At the r2SCAN level, Ni₂Zn₃Sn₂ (P6₃/mmc, #194) shows a plasma frequency ωp of 5.72 eV, a square root of the mean-square Fermi velocity of 8.65 ×10⁵ m/s, a bulk resistivity × electron mean free path of 13.3 ×10⁻¹⁶ Ω m², a smallest intraband plasma frequency of 4.37 eV, a maximum Drude plasma frequency of 6.28 eV and a figure of merit ρλ along the optimal transport axis of 11.0 ×10⁻¹⁶ Ω m².

At the r2SCAN level, Ce₃Pr₂NdN₆ (C2/m, #12) shows a plasma frequency ωp of 2.36 eV, a square root of the mean-square Fermi velocity of 2.63 ×10⁵ m/s, a bulk resistivity × electron mean free path of 27.0 ×10⁻¹⁶ Ω m², a smallest intraband plasma frequency of 1.79 eV, a maximum Drude plasma frequency of 2.64 eV and a figure of merit ρλ along the optimal transport axis of 22.5 ×10⁻¹⁶ Ω m².

According to r2SCAN, VCoRhGa (F-43m) has a plasma frequency ωp of 0.84 eV, a square root of the mean-square Fermi velocity of 1.69 ×10⁵ m/s, a bulk resistivity × electron mean free path of 137 ×10⁻¹⁶ Ω m² and a transport spin polarization of 100 %.

At the r2SCAN+rVV10 level, BaYS₂ (R3̄m, #166) shows a plasma frequency ωp of 4.50 eV, a square root of the mean-square Fermi velocity of 7.41 ×10⁵ m/s, a bulk resistivity × electron mean free path of 18.6 ×10⁻¹⁶ Ω m², a smallest intraband plasma frequency of 4.45 eV, a maximum Drude plasma frequency of 4.52 eV and a figure of merit ρλ along the optimal transport axis of 18.4 ×10⁻¹⁶ Ω m².

According to r2SCAN, Ti₄Ni₃Zn (R3̄m, #166) has a plasma frequency ωp of 2.63 eV, a square root of the mean-square Fermi velocity of 2.04 ×10⁵ m/s, a bulk resistivity × electron mean free path of 15.5 ×10⁻¹⁶ Ω m², a smallest intraband plasma frequency of 2.26 eV, a maximum Drude plasma frequency of 2.80 eV and a figure of merit ρλ along the optimal transport axis of 13.8 ×10⁻¹⁶ Ω m².

According to r2SCAN, Ba₃Mn₂S₇ (I4/mmm, #139) has a plasma frequency ωp of 2.50 eV, a square root of the mean-square Fermi velocity of 3.97 ×10⁵ m/s, a bulk resistivity × electron mean free path of 35.9 ×10⁻¹⁶ Ω m², a smallest intraband plasma frequency of 0.62 eV, a maximum Drude plasma frequency of 3.03 eV and a figure of merit ρλ along the optimal transport axis of 25.0 ×10⁻¹⁶ Ω m².

According to r2SCAN, Pd₅AgGa (P4/mmm, #123) has a plasma frequency ωp of 5.13 eV, a square root of the mean-square Fermi velocity of 5.55 ×10⁵ m/s, a bulk resistivity × electron mean free path of 12.5 ×10⁻¹⁶ Ω m², a smallest intraband plasma frequency of 4.58 eV, a maximum Drude plasma frequency of 5.39 eV and a figure of merit ρλ along the optimal transport axis of 11.3 ×10⁻¹⁶ Ω m².

At the r2SCAN level, YHf₂In₄ (I4/mmm, #139) shows a plasma frequency ωp of 3.68 eV, a square root of the mean-square Fermi velocity of 5.49 ×10⁵ m/s, a bulk resistivity × electron mean free path of 20.7 ×10⁻¹⁶ Ω m², a smallest intraband plasma frequency of 3.26 eV, a maximum Drude plasma frequency of 4.40 eV and a figure of merit ρλ along the optimal transport axis of 15.2 ×10⁻¹⁶ Ω m².

At the r2SCAN+rVV10 level, KBi2 (Fd-3m) shows a plasma frequency ωp of 6.82 eV, a square root of the mean-square Fermi velocity of 12.6 ×10⁵ m/s and a bulk resistivity × electron mean free path of 13.9 ×10⁻¹⁶ Ω m².

According to r2SCAN, CaAl (Cmcm, #63) has a plasma frequency ωp of 4.27 eV, a square root of the mean-square Fermi velocity of 6.62 ×10⁵ m/s, a bulk resistivity × electron mean free path of 18.9 ×10⁻¹⁶ Ω m², a smallest intraband plasma frequency of 2.43 eV, a maximum Drude plasma frequency of 6.29 eV and a figure of merit ρλ along the optimal transport axis of 9.71 ×10⁻¹⁶ Ω m².

At the r2SCAN level, Ta₂NbMoB₄ (Amm2, #38) shows a plasma frequency ωp of 4.94 eV, a square root of the mean-square Fermi velocity of 6.02 ×10⁵ m/s, a bulk resistivity × electron mean free path of 12.5 ×10⁻¹⁶ Ω m², a smallest intraband plasma frequency of 4.38 eV, a maximum Drude plasma frequency of 5.40 eV and a figure of merit ρλ along the optimal transport axis of 10.5 ×10⁻¹⁶ Ω m².

According to r2SCAN, Sc₂TiInC (P4/mmm, #123) has a plasma frequency ωp of 2.38 eV, a square root of the mean-square Fermi velocity of 3.01 ×10⁵ m/s, a bulk resistivity × electron mean free path of 26.5 ×10⁻¹⁶ Ω m², a smallest intraband plasma frequency of 2.31 eV, a maximum Drude plasma frequency of 2.52 eV and a figure of merit ρλ along the optimal transport axis of 25.2 ×10⁻¹⁶ Ω m².

At the r2SCAN level, Y₂BiTeO₈ (Cmmm, #65) shows a plasma frequency ωp of 2.34 eV, a square root of the mean-square Fermi velocity of 4.65 ×10⁵ m/s, a bulk resistivity × electron mean free path of 43.3 ×10⁻¹⁶ Ω m², a smallest intraband plasma frequency of 0.31 eV, a maximum Drude plasma frequency of 3.70 eV and a figure of merit ρλ along the optimal transport axis of 17.3 ×10⁻¹⁶ Ω m².

At the r2SCAN level, Sc₄NiRu (P4/mmm, #123) shows a plasma frequency ωp of 2.50 eV, a square root of the mean-square Fermi velocity of 3.14 ×10⁵ m/s, a bulk resistivity × electron mean free path of 27.2 ×10⁻¹⁶ Ω m², a smallest intraband plasma frequency of 1.96 eV, a maximum Drude plasma frequency of 2.73 eV and a figure of merit ρλ along the optimal transport axis of 23.6 ×10⁻¹⁶ Ω m².

According to r2SCAN, Rh₂SnAs (Pmn2₁, #31) has a plasma frequency ωp of 3.35 eV, a square root of the mean-square Fermi velocity of 6.31 ×10⁵ m/s, a bulk resistivity × electron mean free path of 28.6 ×10⁻¹⁶ Ω m², a smallest intraband plasma frequency of 2.15 eV, a maximum Drude plasma frequency of 4.63 eV and a figure of merit ρλ along the optimal transport axis of 15.6 ×10⁻¹⁶ Ω m².

According to r2SCAN, BaAg₅Al₇ (Imm2, #44) has a plasma frequency ωp of 4.60 eV, a square root of the mean-square Fermi velocity of 8.04 ×10⁵ m/s, a bulk resistivity × electron mean free path of 19.5 ×10⁻¹⁶ Ω m², a smallest intraband plasma frequency of 4.30 eV, a maximum Drude plasma frequency of 5.10 eV and a figure of merit ρλ along the optimal transport axis of 15.9 ×10⁻¹⁶ Ω m².

According to r2SCAN, Ag₂V₃SbS₆ (Amm2, #38) has a plasma frequency ωp of 1.64 eV, a square root of the mean-square Fermi velocity of 1.79 ×10⁵ m/s, a bulk resistivity × electron mean free path of 34.6 ×10⁻¹⁶ Ω m², a smallest intraband plasma frequency of 1.33 eV, a maximum Drude plasma frequency of 2.10 eV and a figure of merit ρλ along the optimal transport axis of 21.3 ×10⁻¹⁶ Ω m².

At the r2SCAN level, Fr2NaAu2 (C2/c) shows a plasma frequency ωp of 2.12 eV, a square root of the mean-square Fermi velocity of 4.34 ×10⁵ m/s, a bulk resistivity × electron mean free path of 49.3 ×10⁻¹⁶ Ω m², a smallest intraband plasma frequency of 1.73 eV, a maximum Drude plasma frequency of 2.43 eV and a figure of merit ρλ along the optimal transport axis of 38.5 ×10⁻¹⁶ Ω m².

At the r2SCAN level, CoPd₂ (Immm, #71) shows a plasma frequency ωp of 6.38 eV, a square root of the mean-square Fermi velocity of 5.99 ×10⁵ m/s, a bulk resistivity × electron mean free path of 8.43 ×10⁻¹⁶ Ω m², a smallest intraband plasma frequency of 5.61 eV, a maximum Drude plasma frequency of 6.95 eV and a figure of merit ρλ along the optimal transport axis of 6.94 ×10⁻¹⁶ Ω m².

According to r2SCAN, LaPt₄Ga₂Al (R3̄m, #166) has a plasma frequency ωp of 4.73 eV, a square root of the mean-square Fermi velocity of 7.85 ×10⁵ m/s, a bulk resistivity × electron mean free path of 18.4 ×10⁻¹⁶ Ω m², a smallest intraband plasma frequency of 2.80 eV, a maximum Drude plasma frequency of 5.44 eV and a figure of merit ρλ along the optimal transport axis of 13.9 ×10⁻¹⁶ Ω m².

According to r2SCAN+rVV10, UHfS₄ (Imma, #74) has a plasma frequency ωp of 0.59 eV, a square root of the mean-square Fermi velocity of 1.39 ×10⁵ m/s, a bulk resistivity × electron mean free path of 214 ×10⁻¹⁶ Ω m², a smallest intraband plasma frequency of 0.38 eV, a maximum Drude plasma frequency of 0.84 eV and a figure of merit ρλ along the optimal transport axis of 106 ×10⁻¹⁶ Ω m².

At the r2SCAN level, AlZr₄N₂S (P6̄m2, #187) shows a plasma frequency ωp of 3.96 eV, a square root of the mean-square Fermi velocity of 5.25 ×10⁵ m/s, a bulk resistivity × electron mean free path of 17.3 ×10⁻¹⁶ Ω m², a smallest intraband plasma frequency of 2.56 eV, a maximum Drude plasma frequency of 4.50 eV and a figure of merit ρλ along the optimal transport axis of 13.6 ×10⁻¹⁶ Ω m².

At the r2SCAN level, NiCuSb4 (P21/c) shows a plasma frequency ωp of 4.47 eV, a square root of the mean-square Fermi velocity of 5.92 ×10⁵ m/s, a bulk resistivity × electron mean free path of 15.3 ×10⁻¹⁶ Ω m², a smallest intraband plasma frequency of 4.42 eV, a maximum Drude plasma frequency of 4.54 eV and a figure of merit ρλ along the optimal transport axis of 14.7 ×10⁻¹⁶ Ω m².

According to r2SCAN, Ca₃Mg₂Ag₇ (R3̄m, #166) has a plasma frequency ωp of 5.23 eV, a square root of the mean-square Fermi velocity of 7.01 ×10⁵ m/s, a bulk resistivity × electron mean free path of 14.1 ×10⁻¹⁶ Ω m², a smallest intraband plasma frequency of 4.82 eV, a maximum Drude plasma frequency of 5.97 eV and a figure of merit ρλ along the optimal transport axis of 11.1 ×10⁻¹⁶ Ω m².

According to r2SCAN, PdInGa₂ (Cmcm, #63) has a plasma frequency ωp of 5.91 eV, a square root of the mean-square Fermi velocity of 10.0 ×10⁵ m/s, a bulk resistivity × electron mean free path of 14.6 ×10⁻¹⁶ Ω m², a smallest intraband plasma frequency of 5.54 eV, a maximum Drude plasma frequency of 6.51 eV and a figure of merit ρλ along the optimal transport axis of 12.1 ×10⁻¹⁶ Ω m².

According to r2SCAN+rVV10, ordered NbTe₀.₅Se₁.₅ (P3m1, #156) has a plasma frequency ωp of 1.39 eV, a square root of the mean-square Fermi velocity of 2.18 ×10⁵ m/s, a bulk resistivity × electron mean free path of 63.6 ×10⁻¹⁶ Ω m², a smallest intraband plasma frequency of 0.96 eV, a maximum Drude plasma frequency of 1.57 eV and a figure of merit ρλ along the optimal transport axis of 51.9 ×10⁻¹⁶ Ω m².

According to r2SCAN, BaNiZn11 (C2/m) has a plasma frequency ωp of 4.80 eV, a square root of the mean-square Fermi velocity of 5.62 ×10⁵ m/s, a bulk resistivity × electron mean free path of 13.3 ×10⁻¹⁶ Ω m², a smallest intraband plasma frequency of 4.33 eV, a maximum Drude plasma frequency of 5.51 eV and a figure of merit ρλ along the optimal transport axis of 10.7 ×10⁻¹⁶ Ω m².

At the r2SCAN level, Zr₄Ti₂C₃Sb₃ (C2/c, #15) shows a plasma frequency ωp of 3.95 eV, a square root of the mean-square Fermi velocity of 4.39 ×10⁵ m/s, a bulk resistivity × electron mean free path of 14.5 ×10⁻¹⁶ Ω m², a smallest intraband plasma frequency of 2.87 eV, a maximum Drude plasma frequency of 4.41 eV and a figure of merit ρλ along the optimal transport axis of 11.6 ×10⁻¹⁶ Ω m².

According to r2SCAN, Ca₂CuAu₃Zn₄ (P4̄m2, #115) has a plasma frequency ωp of 5.41 eV, a square root of the mean-square Fermi velocity of 7.20 ×10⁵ m/s, a bulk resistivity × electron mean free path of 13.2 ×10⁻¹⁶ Ω m², a smallest intraband plasma frequency of 4.34 eV, a maximum Drude plasma frequency of 5.88 eV and a figure of merit ρλ along the optimal transport axis of 11.2 ×10⁻¹⁶ Ω m².

At the r2SCAN+rVV10 level, Ba₂Pd₄SnBi₃ (P4̄m2, #115) shows a plasma frequency ωp of 4.13 eV, a square root of the mean-square Fermi velocity of 5.73 ×10⁵ m/s, a bulk resistivity × electron mean free path of 17.1 ×10⁻¹⁶ Ω m², a smallest intraband plasma frequency of 2.41 eV, a maximum Drude plasma frequency of 4.77 eV and a figure of merit ρλ along the optimal transport axis of 13.2 ×10⁻¹⁶ Ω m².

At the r2SCAN level, Ti₃Mo₃B₄ (Amm2, #38) shows a plasma frequency ωp of 3.81 eV, a square root of the mean-square Fermi velocity of 4.28 ×10⁵ m/s, a bulk resistivity × electron mean free path of 15.0 ×10⁻¹⁶ Ω m², a smallest intraband plasma frequency of 3.00 eV, a maximum Drude plasma frequency of 5.04 eV and a figure of merit ρλ along the optimal transport axis of 8.76 ×10⁻¹⁶ Ω m².

According to r2SCAN, YBiPuO2 (I4mm) has a plasma frequency ωp of 3.66 eV, a square root of the mean-square Fermi velocity of 4.55 ×10⁵ m/s, a bulk resistivity × electron mean free path of 24.4 ×10⁻¹⁶ Ω m², a smallest intraband plasma frequency of 0.58 eV, a maximum Drude plasma frequency of 4.46 eV and a figure of merit ρλ along the optimal transport axis of 16.9 ×10⁻¹⁶ Ω m².